Crystal	Space group	Functional	Result
Cu<sub>4</sub>Au<sub>4</sub>In	I4/m	DFT-r2SCAN	In 5p electron count per atom (filled states) 2.5; centroid of the occupied In 5p PDOS (E<sub>F</sub> = 0) -3.99 eV
ZrTiIr	Pnma	DFT-r2SCAN	Zr 4d electron count per atom (filled states) 3.0; centroid of the occupied Zr 4d PDOS (E<sub>F</sub> = 0) -2.32 eV; Ti 3d electron count per atom (filled states) 2.8; centroid of the occupied Ti 3d PDOS (E<sub>F</sub> = 0) -2.08 eV; Ir 5d electron count per atom (filled states) 7.9; centroid of the occupied Ir 5d PDOS (E<sub>F</sub> = 0) -3.45 eV